DFT results

r²SCAN+rVV10 predicts that monoclinic TlV5Se8 (space group Cm) has a density of 6.25 g/cm³, an energy above competing phases of 2 meV/atom and a cohesive energy of 4.43 eV/atom.